Simulation summary

Compound & Case & Functional & Remark & Surface stress along the cell's 5.06 Å edge (positive if tensile) [N/m] & Surface stress perpendicular to the cell's 5.06 Å edge (positive if tensile) [N/m] & Magnitude of the shear surface stress along the cell's 5.06 Å edge [N/m] \\
\hline
a free-standing (100) film of 6 cation layers cut from antipolar orthorhombic (Pbca) Hf0.5Zr0.5O2 & indexed on a 10.0 × 5.2 × 5.1 Å cell, Hf and Zr in alternate planes, with 1 NH3 taken up on each face per 27 Å² cell & r2SCAN+rVV10 & not checked against measurements & -2.24 & 0.35 & 0.56 \\